Task: estimate the r²SCAN result for Ca3Cu2In3 (C2/m).
Answer: unscreened free-electron (Drude) plasma energy 4.70 eV, minimum principal-axis bare plasma energy ħω_p,min 3.70 eV, position of the lowest plasmon resonance 11.31 eV, −ε′/ε″ (633 nm) 0.62, solar absorptance of an opaque sample 34 % and luminous transmittance T$_{lum}$ for a 10 nm thin film 34 %

Q: What does r²SCAN give for Ni2InGa (P63/mmc)?
A: The unscreened free-electron (Drude) plasma energy is 5.80 eV, the minimum principal-axis bare plasma energy ħω_p,min is 4.62 eV, the position of the lowest plasmon resonance is 13.78 eV, the solar absorptance of an opaque sample is 43 %, the luminous transmittance T$_{lum}$ for a 10 nm thin film is 29 % and the width of the photon-energy range with hyperbolic dispersion is 0.00 eV.

Q: What does r²SCAN give for Zn$_{3}$Ti$_{2}$Zr$_{3}$ (Immm, #71)?
A: The B$_{0}$ is 111 GPa.

Task: estimate the r²SCAN result for O1-TiLiS$_{2}$.
Answer: mean Bader atomic volume of lithium 3.5 Å^3, mean Bader atomic volume of titanium 9.4 Å^3 and mean Bader atomic volume of sulfur 25.8 Å^3

Task: estimate the r²SCAN result for Sc2Pd4Zn3 (C2/m).
Answer: mean Bader atomic volume of scandium 10.1 Å^3, mean Bader atomic volume of palladium 19.4 Å^3 and mean Bader atomic volume of zinc 13.9 Å^3

Task: estimate the r²SCAN result for SrNa$_{3}$B$_{5}$O$_{10}$ (P$\bar{1}$, #2).
Answer: band gap pressure coefficient 78.6 meV/GPa, calculated band gap volume deformation potential -4.10 eV, calculated volume deformation potential of the minimum direct band gap -4.47 eV and bulk modulus B 52.2 GPa

Task: estimate the r²SCAN result for InIrCoSc (F$\bar{4}$3m, #216).
Answer: logarithmic derivative of the magnetic moment with respect to volume 1.61 and bulk modulus B 144 GPa

Q: What does r²SCAN give for orthorhombic NiMnGe?
A: The absolute value of the nuclear quadrupole coupling constant of nickel is 3.01 MHz, the highest pure quadrupole resonance frequency of nickel is 1.69 MHz, the main component V$_{zz}$ of the EFG tensor at Ge is 2.16 ×10²¹ V/m², the asymmetry parameter of the electric field gradient at Ge is 0.25, the absolute value of the nuclear quadrupole coupling constant of germanium is 10.2 MHz and the highest pure quadrupole resonance frequency of germanium is 1.69 MHz.

Q: What does r²SCAN+rVV10 give for BiPtSr$_{2}$N (P4/mmm, #123)?
A: The width of the photon-energy range with hyperbolic dispersion is 2.08 eV and the mean imaginary part of the interband dielectric function from 800 to 2500 nm is 4.8.

Q: What does r²SCAN give for Ca2PtAg (P21/m)?
A: The ε$_{2}$^inter(3 eV) is 8.3 and the ε$_{2}$^inter(5 eV) is 3.9.

Q: What does r²SCAN+rVV10 give for MnRb$_{6}$Te$_{4}$ (P6$_{3}$mc, #186)?
A: The main component V$_{zz}$ of the EFG tensor at Mn is 0.102 ×10²¹ V/m², the asymmetry parameter of the electric field gradient at Mn is 0.00, the absolute value of the nuclear quadrupole coupling constant of manganese is 0.812 MHz and the highest pure quadrupole resonance frequency of manganese is 0.244 MHz.

Q: What does HSE06 give for Te$_{4}$O$_{9}$ (R$\bar{3}$, #148)?
A: The calculated VBM–CBM gap is 3.57 eV.

Task: estimate the r²SCAN result for YSc3C2Se2 (P3m1).
Answer: real part of the relative permittivity at 633 nm 13 and imaginary dielectric function ε$_{2}$(633 nm) 9.9

Task: estimate the r²SCAN result for Zr$_{2}$CoSrN$_{4}$ (Cmcm, #63).
Answer: C11 345 GPa, C12 91.7 GPa, C13 79.7 GPa, C22 349 GPa, C23 97.5 GPa and C33 310 GPa

Q: What does r²SCAN give for Sr2Zr2Sb2OF2 (I4/mmm)?
A: The crystallographic density D$_{x}$ is 5.61 g cm⁻³.

Q: What does r²SCAN give for Ta5Ga4 (P63/mcm)?
A: The mean Bader charge on tantalum atoms is 0.71 e and the mean Bader charge on gallium atoms is -0.89 e.

Q: What does r²SCAN give for AlCu$_{4}$Y (Cmmm, #65)?
A: The density of electronic states at ε$_{F}$ is 0.46 per eV per atom.

Task: estimate the r²SCAN+rVV10 result for HgTl$_{2}$Br$_{4}$ (C2/m, #12).
Answer: mean Bader charge on thallium atoms 0.69 e, mean Bader charge on mercury atoms 0.75 e and mean Bader charge on bromine atoms -0.53 e

Task: estimate the r²SCAN result for Mg$_{6}$SrBa$_{5}$ (Immm, #71).
Answer: reflectance trough wavelength 720 nm and reflectivity at the dip 47 %

Q: What does r²SCAN give for Rh$_{4}$Sr$_{3}$Ge$_{4}$ (Immm, #71)?
A: The lightness (L*) is 79, the CIE a* is -2, the CIELAB yellow-blue coordinate b* is 6 and the C*$_{ab}$ is 6.

Task: estimate the r²SCAN result for La3Au4Al4 (Immm).
Answer: real part of the relative permittivity at 633 nm -2.8 and imaginary dielectric function ε$_{2}$(633 nm) 12

Q: What does r²SCAN give for Sn$_{2}$Pd$_{3}$Sr$_{2}$ (C2/m, #12)?
A: The plasma frequency ω$_{p}$ is 3.14 eV, the root-mean-square Fermi velocity is 5.61 ×10⁵ m/s, the ρλ is 31.3 ×10⁻¹⁶ Ω m², the smallest intraband plasma frequency is 0.97 eV, the ω$_{p}$,max is 4.75 eV and the best-axis ρλ is 14.3 ×10⁻¹⁶ Ω m².

In the lab, GaP (F-43m) shows a smallest direct gap of 2.74 eV (gap at the Γ point) and a band gap of 2.26 eV (cubic, 300 K).
Q: What does HSE06 give for zincblende GaP?
A: The calculated minimum direct band gap is 2.80 eV and the bandgap calculated with spin–orbit coupling (SOC) is 2.23 eV.

Q: What does r²SCAN give for CuIrHf$_{4}$ (P4/mmm, #123)?
A: The lightness (L*) is 77, the CIE a* is -1, the CIELAB yellow-blue coordinate b* is 1 and the C*$_{ab}$ is 2.

Q: What does r²SCAN give for Mn$_{2}$Nb$_{6}$Ti (C2/m, #12) (remark: metallic, and in good metals electrons carry most of the heat)?
A: The Pugh's ductility index (B/G) is 2.67, the compressional wave velocity is 4.93 km/s, the transverse wave speed c$_{T}$ is 2.47 km/s, the average acoustic velocity is 2.77 km/s, the T$_{D}$ is 321 K and the theoretical minimum κ$_{L}$ is 0.83 W m⁻¹ K⁻¹.

Task: estimate the r²SCAN result for PtNi$_{3}$Ca$_{2}$Sb$_{4}$ (P$\bar{4}$m2, #115).
Answer: cell volume per atom 20.4 Å3/atom

Q: What does r²SCAN give for ZrHfCa$_{2}$As$_{4}$ (P2/m, #10)?
A: The closest Hf–As contact distance is 2.74 angstrom, the closest Zr–As contact distance is 2.75 angstrom and the closest Ca–As contact distance is 2.94 angstrom.

Task: estimate the r²SCAN+rVV10 result for NbMnTlTe$_{3}$ (P2$_{1}$/m, #11).
Answer: calculated VBM–CBM gap 0.00 eV

Task: estimate the r²SCAN+U result for MoVSrO$_{6}$ (P1, #1).
Answer: main component V$_{zz}$ of the EFG tensor at Sr 3.26 ×10²¹ V/m², asymmetry parameter of the electric field gradient at Sr 0.86, absolute value of the nuclear quadrupole coupling constant of strontium 24.0 MHz, highest pure quadrupole resonance frequency of strontium 3.76 MHz, main component V$_{zz}$ of the EFG tensor at V 5.46 ×10²¹ V/m² and asymmetry parameter of the electric field gradient at V 0.03

Task: estimate the r²SCAN result for Li2HgSnF8 (Cmmm).
Answer: formation energy from the elements -2.59 eV/atom

Q: What does r²SCAN give for TaNb4Ni4P4 (I4/m)?
A: The C16 is 0.7 GPa.

Task: estimate the r²SCAN result for Al$_{2}$Cu$_{4}$ZrHf (P$\bar{6}$m2, #187).
Answer: number of electrons in occupied 5d states per Hf atom 3.3, band center ε_5d − E$_{F}$ of occupied Hf states -2.61 eV, number of electrons in occupied 4d states per Zr atom 3.3, band center ε_4d − E$_{F}$ of occupied Zr states -2.38 eV, number of electrons in occupied 3d states per Cu atom 9.6 and band center ε_3d − E$_{F}$ of occupied Cu states -3.80 eV